* BN (boron nitride) (F-43m, no. 216), La-for-B substitution, neutral, defect concentration 1 × 10²⁰ cm⁻³: PBEsol (partly with r2SCAN force constants) + T-matrix and Boltzmann transport (remark: the same calculation in r2SCAN missed its lab check; from a small supercell, whose images affect the defect strongly) reduction of the lattice thermal conductivity at 300 K 70 %, added thermal resistivity at 300 K 2.7 m K/kW
* 4H-carborundum (P63mc, no. 186), Zn at an interstitial site, 4H host, orientation-averaged, 1×10²⁰ defects per cm³ in charge state +2, scattering by free electrons and holes omitted: r2SCAN + T-matrix and Boltzmann transport (remark: this method missed its lab check on dopants that give free carriers; the defect's scattering is probably a little low) reduction of the lattice thermal conductivity at 300 K 60 %, added thermal resistivity at 300 K 3.4 m K/kW
* bixbyite In2O3 (Ia-3), Pt on In's site, S6-symmetric In site, charge +1, no free-carrier scattering, 1e20 defects/cm³: PBEsol (partly with r2SCAN force constants) + T-matrix and Boltzmann transport (remark: the same calculation in r2SCAN missed its lab check on dopants that give free carriers; the defect's scattering is probably a little low) reduction of the lattice thermal conductivity at 300 K 6.3 %, added thermal resistivity at 300 K 5.3 m K/kW
* wurtzite aluminium nitride, Pb-for-Al substitution, q = +1, defect density 1×10²⁰ cm⁻³, without phonon-carrier scattering, orientational average: HSE06 (partly with r2SCAN force constants) + T-matrix and Boltzmann transport (remark: the same calculation in r2SCAN missed its lab check on dopants that give free carriers; the defect's scattering is probably a little low; from a small supercell, whose images affect the defect strongly) reduction of the lattice thermal conductivity at 300 K 66 %, added thermal resistivity at 300 K 5.7 m K/kW
* alpha-aluminum(III) oxide (R-3c, no. 167), F at an interstitial site, q = -1, defect density 1×10²⁰ cm⁻³, without phonon-carrier scattering, orientational average: PBEsol (partly with r2SCAN force constants) + T-matrix and Boltzmann transport (remark: the same calculation in r2SCAN missed its lab check on dopants that give free carriers; the defect's scattering is probably a little low) reduction of the lattice thermal conductivity at 300 K 16 %, added thermal resistivity at 300 K 5.2 m K/kW
* zinc-blende aluminum monophosphide, Y-for-Al substitution, neutral, defect concentration 1 × 10²⁰ cm⁻³: HSE06 (partly with r2SCAN force constants) + T-matrix and Boltzmann transport (remark: the same calculation in r2SCAN missed its lab check; from a small supercell, whose images affect the defect strongly) reduction of the lattice thermal conductivity at 300 K 59 %, added thermal resistivity at 300 K 14 m K/kW
* monoclinic ZrO2 (P21/c), B on Zr's site, charge -1, B relaxed off the site, like an interstitial beside a vacancy, no free-carrier scattering, 1e20 defects/cm³, averaged over directions: PBEsol (partly with r2SCAN force constants) + T-matrix and Boltzmann transport (remark: the same calculation in r2SCAN missed its lab check on dopants that give free carriers; the defect's scattering is probably a little low; the host's anharmonic force constants fit less well than usual) reduction of the lattice thermal conductivity at 300 K 22 %, added thermal resistivity at 300 K 26 m K/kW
* diamond-cubic germanium (Fd-3m, no. 227), Y substitutional, defect charge -1, Y in a relaxed off-site position, scattering by free carriers excluded, 1e20 defects per cm³: HSE06 (partly with r2SCAN force constants) + T-matrix and Boltzmann transport (remark: the same calculation in r2SCAN missed its lab check on dopants that give free carriers; from a small supercell, whose images affect the defect strongly; rough, as an atom is too loosely held to be harmonic) reduction of the lattice thermal conductivity at 300 K 65 %, added thermal resistivity at 300 K 28 m K/kW
* β-Si3N4 (P63/m), Ca on Si's site, charge -2, no free-carrier scattering, 1e20 defects/cm³, averaged over directions: HSE06 (partly with r2SCAN force constants) + T-matrix and Boltzmann transport (remark: the same calculation in r2SCAN missed its lab check on dopants that give free carriers; the defect's scattering is probably a little low; this method makes the pure crystal's conductivity far too high; a defect's relative effect may be much too large) reduction of the lattice thermal conductivity at 300 K 72 %
* diamond cubic Si (Fd-3m), interstitial Cu, charge +1, no free-carrier scattering, 1e20 defects/cm³: r2SCAN + T-matrix and Boltzmann transport (remark: this method missed its lab check on dopants that give free carriers; rough, as an atom is too loosely held to be harmonic) reduction of the lattice thermal conductivity at 300 K 50 %, added thermal resistivity at 300 K 6.1 m K/kW
* zinc-blende GaAs (F-43m), C on Ga's site, charge -1, no free-carrier scattering, 1e20 defects/cm³: HSE06 (partly with r2SCAN force constants) + T-matrix and Boltzmann transport (remark: the same calculation in r2SCAN missed its lab check on dopants that give free carriers; the defect's scattering is probably a little low; from a small supercell, whose images affect the defect strongly; the force constants are rough) reduction of the lattice thermal conductivity at 300 K 51 %, added thermal resistivity at 300 K 22 m K/kW
* MgO (magnesium monoxide) (Fm-3m, no. 225), Nb-for-Mg substitution, charge state +3, free-carrier scattering neglected, defect concentration 1 × 10²⁰ cm⁻³: r2SCAN + T-matrix and Boltzmann transport (remark: this method missed its lab check on dopants that give free carriers; the defect's scattering is probably a little low) reduction of the lattice thermal conductivity at 300 K 31 %, added thermal resistivity at 300 K 8.3 m K/kW
* hexagonal indium mononitride, H at an interstitial site, q = +1, defect density 1×10²⁰ cm⁻³, without phonon-carrier scattering, orientational average: r2SCAN + T-matrix and Boltzmann transport (remark: this method missed its lab check on dopants that give free carriers; the defect's scattering is probably a little low; rough, as an atom is too loosely held to be harmonic) reduction of the lattice thermal conductivity at 300 K 46 %, added thermal resistivity at 300 K 7.2 m K/kW
* C (Fd-3m), Pd on C's site, charge +2, no free-carrier scattering, 1e20 defects/cm³: HSE06 (partly with r2SCAN force constants) + T-matrix and Boltzmann transport (remark: the same calculation in r2SCAN missed its lab check on dopants that give free carriers; from a small supercell, whose images affect the defect strongly) reduction of the lattice thermal conductivity at 300 K 78 %, added thermal resistivity at 300 K 1.3 m K/kW
* wurtzite GaN (P63mc), Sc on Ga's site, neutral, 1e20 defects/cm³, averaged over directions: PBEsol (partly with r2SCAN force constants) + T-matrix and Boltzmann transport (remark: the same calculation in r2SCAN missed its lab check; from a small supercell, whose images affect the defect strongly) reduction of the lattice thermal conductivity at 300 K 27 %, added thermal resistivity at 300 K 1.6 m K/kW
* α-Ga2O3 (R-3c), vacancy on O's site, neutral, 1e20 defects/cm³, averaged over directions: PBEsol (partly with r2SCAN force constants) + T-matrix and Boltzmann transport (remark: the same calculation in r2SCAN missed its lab check; may not be converged in the phonon mesh; the change in the bonds probably reaches beyond the atoms calculated; a lower structure may have been missed; this charge state may not be the stable one) reduction of the lattice thermal conductivity at 300 K 12 %, added thermal resistivity at 300 K 8.6 m K/kW
* zinc-blende aluminium arsenide (F-43m, no. 216), Be-for-Al substitution, charge state -1, free-carrier scattering neglected, defect concentration 1 × 10²⁰ cm⁻³: r2SCAN + T-matrix and Boltzmann transport (remark: this method missed its lab check on dopants that give free carriers; the defect's scattering is probably a little low) reduction of the lattice thermal conductivity at 300 K 24 %, added thermal resistivity at 300 K 3.1 m K/kW
* sphalerite zinc telluride, Cd-for-Zn substitution, neutral, defect concentration 1 × 10²⁰ cm⁻³: HSE06 (partly with r2SCAN force constants) + T-matrix and Boltzmann transport (remark: the same calculation in r2SCAN missed its lab check; a lower structure may have been missed; this charge state may not be the stable one) reduction of the lattice thermal conductivity at 300 K 18 %, added thermal resistivity at 300 K 12 m K/kW
* zinc-blende indium monoarsenide, Fe-for-In substitution, neutral defect with 5 unpaired electrons, concentration 1 × 10²⁰ cm⁻³: PBEsol (partly with r2SCAN force constants) + T-matrix and Boltzmann transport (remark: the same calculation in r2SCAN missed its lab check; leaves out scattering by the defect's spin or reorientation; the host's gap nearly or wholly closes in this functional) reduction of the lattice thermal conductivity at 300 K 26 %, added thermal resistivity at 300 K 17 m K/kW
* alpha-beryllium monoxide, Zn-for-Be substitution, isotropic average, with 1e20 neutral defects per cm³: PBEsol (partly with r2SCAN force constants) + T-matrix and Boltzmann transport (remark: the same calculation in r2SCAN missed its lab check) reduction of the lattice thermal conductivity at 300 K 52 %, added thermal resistivity at 300 K 2.9 m K/kW
* rutile GeO2 (P42/mnm), Si on Ge's site, neutral, 1e20 defects/cm³, averaged over directions: PBEsol (partly with r2SCAN force constants) + T-matrix and Boltzmann transport (remark: the same calculation in r2SCAN missed its lab check) reduction of the lattice thermal conductivity at 300 K 7.6 %, added thermal resistivity at 300 K 1.8 m K/kW
* zinc-blende boron monophosphide (F-43m, no. 216), vacancy on the B sublattice, charge state -3, free-carrier scattering neglected, defect concentration 1 × 10²⁰ cm⁻³: HSE06 (partly with r2SCAN force constants) + T-matrix and Boltzmann transport (remark: the same calculation in r2SCAN missed its lab check on dopants that give free carriers; from a small supercell, whose images affect the defect strongly; a lower structure may have been missed; this charge state may not be the stable one) reduction of the lattice thermal conductivity at 300 K 66 %, added thermal resistivity at 300 K 3.6 m K/kW
* zinc-blende GeSi (F-43m), interstitial Fe, ordered model, neutral, 2 unpaired electrons, 1e20 defects/cm³: PBEsol (partly with r2SCAN force constants) + T-matrix and Boltzmann transport (remark: the same calculation in r2SCAN missed its lab check; leaves out scattering by the defect's spin or reorientation; from a small supercell, whose images affect the defect strongly; the real, disordered material conducts heat much less well) reduction of the lattice thermal conductivity at 300 K 41 %, added thermal resistivity at 300 K 6.3 m K/kW
* zinc-blende InP (F-43m), Au on In's site, neutral, 2 unpaired electrons, 1e20 defects/cm³: HSE06 (partly with r2SCAN force constants) + T-matrix and Boltzmann transport (remark: the same calculation in r2SCAN missed its lab check; leaves out scattering by the defect's spin or reorientation; from a small supercell, whose images affect the defect strongly) reduction of the lattice thermal conductivity at 300 K 83 %, added thermal resistivity at 300 K 70 m K/kW
* monoclinic HfO2 (P21/c), W on Hf's site, charge +2, no free-carrier scattering, 1e20 defects/cm³, averaged over directions: HSE06 (partly with r2SCAN force constants) + T-matrix and Boltzmann transport (remark: the same calculation in r2SCAN missed its lab check on dopants that give free carriers; the defect's scattering is probably a little low; the change in the bonds probably reaches beyond the atoms calculated; the host's anharmonic force constants fit less well than usual) reduction of the lattice thermal conductivity at 300 K 8.3 %, added thermal resistivity at 300 K 6.9 m K/kW
* ZnInGaO4 (IGZO) (R3m, no. 160), vacancy on the O sublattice, ordered configuration, O site (1 Ga, 3 In neighbors), charge state q = 0, n_def = 1 × 10²⁰ cm⁻³, direction-averaged: HSE06 (partly with r2SCAN force constants) + T-matrix and Boltzmann transport (remark: the same calculation in r2SCAN missed its lab check; the real, disordered material conducts heat much less well; probably a little high, from the phonon mesh; a lower structure may have been missed; this charge state may not be the stable one) reduction of the lattice thermal conductivity at 300 K 28 %, added thermal resistivity at 300 K 15 m K/kW